Calculated properties

CaLu2O4 (Fd-3m) by PBEsol → lowest optical phonon frequency at Γ (imaginary shown as negative) 70.80 cm-1, mean clamped-ion dielectric constant 3.910, polarization-averaged long-wavelength refractive index 1.977, optical birefringence (extraordinary minus ordinary) 0.000
W2Ru5Ni (Amm2) by MACE-MPA-0 (machine-learned potential) → lowest optical phonon frequency at Γ (imaginary shown as negative) 87.87 cm-1
ordered Ba$_{1.5}$Ca$_{0.5}$Ti$_{2}$O$_{5}$ (I4/mmm) by PBEsol → lowest optical phonon frequency at Γ (imaginary shown as negative) -110.8 cm-1
Ga$_{2}$CuPd (P4/mmm) by HSE06 → lowest optical phonon frequency at Γ (imaginary shown as negative) 84.78 cm-1
C8H6I4 (P-1), at 6 GPa by rVV10 → lowest optical phonon frequency at Γ (imaginary shown as negative) 38.53 cm-1
ScPd2 (Fd-3m) by PET-OMat-S (machine-learned potential) → lowest optical phonon frequency at Γ (imaginary shown as negative) -63.17 cm-1
Al$_{3}$Mo$_{4}$ (Fmmm) by PBEsol → lowest optical phonon frequency at Γ (imaginary shown as negative) 36.90 cm-1
Ni$_{6}$PtCo (P-6m2) by PET-OMat-S (machine-learned potential) → lowest optical phonon frequency at Γ (imaginary shown as negative) 111.6 cm-1
AlB4N5 (I-4) by PBEsol → lowest optical phonon frequency at Γ (imaginary shown as negative) 450.9 cm-1
K2O, sheet, on the lattice of Tl2O by optB88-vdW → lowest optical phonon frequency at Γ (imaginary shown as negative) 144.8 cm-1
MnWP2 (P63/mmc) by r2SCAN (remark: doubtful) → lowest optical phonon frequency at Γ (imaginary shown as negative) 96.50 cm-1
ordered Ge$_{2.5}$Si$_{0.5}$C$_{2}$ (Cm) by PET-MAD-S 1.6 (machine-learned potential) → lowest optical phonon frequency at Γ (imaginary shown as negative) 18.03 cm-1
LiLuTe2 (R-3m) by PBEsol → lowest optical phonon frequency at Γ (imaginary shown as negative) 94.90 cm-1, mean clamped-ion dielectric constant 9.136, polarization-averaged long-wavelength refractive index 3.023, optical birefringence (extraordinary minus ordinary) -0.351
Pt$_{2}$CoMo (P4/mmm) by MACE-MPA-0 (machine-learned potential) → lowest optical phonon frequency at Γ (imaginary shown as negative) 77.46 cm-1
Ni$_{2}$Cu$_{2}$RhNb (Imm2) by PBEsol → lowest optical phonon frequency at Γ (imaginary shown as negative) 98.29 cm-1
AlMo$_{4}$Ti$_{5}$ (P4/mmm) by PBEsol → lowest optical phonon frequency at Γ (imaginary shown as negative) 13.59 cm-1
GdCoC2 (Cc) by SevenNet-l3i5 (machine-learned potential) → lowest optical phonon frequency at Γ (imaginary shown as negative) 85.26 cm-1
Al5NPAs3 (Imm2) by GFN1-xTB (tight binding) → lowest optical phonon frequency at Γ (imaginary shown as negative) 40.52 cm-1
Ir$_{2}$VTa$_{3}$ (Fmm2) by PBEsol → lowest optical phonon frequency at Γ (imaginary shown as negative) 85.36 cm-1
Ru8Ni (I4/mmm) by PBEsol → lowest optical phonon frequency at Γ (imaginary shown as negative) 153.6 cm-1
Sn$_{4}$CuPt$_{3}$Ba$_{2}$ (P-4m2) by PET-OMat-S (machine-learned potential) → lowest optical phonon frequency at Γ (imaginary shown as negative) -35.55 cm-1
HfY$_{2}$N$_{2}$S$_{2}$ (I4/mmm) by MACE-MPA-0 (machine-learned potential) → lowest optical phonon frequency at Γ (imaginary shown as negative) -136.2 cm-1
Cu$_{5}$Co$_{4}$ (I4/mmm) by EAM (force field) → lowest optical phonon frequency at Γ (imaginary shown as negative) 153.5 cm-1
PtCu3Al6 (P3m1) by PET-OMat-S (machine-learned potential) → lowest optical phonon frequency at Γ (imaginary shown as negative) 67.46 cm-1
C18H14O2S2 (P-1), at 2 GPa by r²SCAN+D3(BJ) → lowest optical phonon frequency at Γ (imaginary shown as negative) 65.45 cm-1
Ag$_{2}$LiMg$_{3}$ (P4/mmm) by SevenNet-0 (machine-learned potential) → lowest optical phonon frequency at Γ (imaginary shown as negative) 59.44 cm-1
AuAg$_{12}$Sb$_{3}$ (Fmm2) by PET-MAD-S 1.6 (machine-learned potential) → lowest optical phonon frequency at Γ (imaginary shown as negative) 52.94 cm-1
Ga$_{2}$La (P6/mmm), -3.6% biaxial strain parallel to (11-20) by PBEsol → lowest optical phonon frequency at Γ (imaginary shown as negative) 58.46 cm-1
As$_{6}$WO$_{12}$ (R-3) by PET-OMat-S (machine-learned potential) → lowest optical phonon frequency at Γ (imaginary shown as negative) 50.24 cm-1
HgBa$_{5}$ (C2/m) by PBEsol → lowest optical phonon frequency at Γ (imaginary shown as negative) 35.61 cm-1
Hf2BiN (R3m) by PET-OMAD-S (machine-learned potential) → lowest optical phonon frequency at Γ (imaginary shown as negative) 72.58 cm-1
COSe (R3m) by rVV10 → lowest optical phonon frequency at Γ (imaginary shown as negative) 89.80 cm-1